DFT results

Crystal & Case & Method & Remark & Minimum segregation energy over all sites, relative to the most stable bulk Ir site (negative if bound) [eV] \\
\hline
Mo at the Σ11 (113) symmetric tilt boundary about [1-10] in fcc Ir & number of solute atoms per unit GB area = 1.17 nm⁻² & PBEsol & the same calculation in r2SCAN missed its lab check; the solute's site lies off the boundary plane & -0.05 \\